Y3MgCu8 in R3m, rhombohedral / r2SCAN / imaginary dielectric function ε2 (interband only) at 0.5 eV 114 / imaginary dielectric function ε2 (interband only) at 0.75 eV 62 / imaginary dielectric function ε2 (interband only) at 1 eV 38 / imaginary dielectric function ε2 (interband only) at 1.25 eV 29 / imaginary dielectric function ε2 (interband only) at 1.5 eV 20 / imaginary dielectric function ε2 (interband only) at 2 eV 14
YMgNi4Sn2 in R-3m, rhombohedral / r2SCAN / Y-4d N(EF) per eV per Y atom 0.77 / Ni-3d N(EF) per eV per Ni atom 0.65 / Sn-5s N(EF) per eV per Sn atom 0.041 / Sn-5p N(EF) per eV per Sn atom 0.44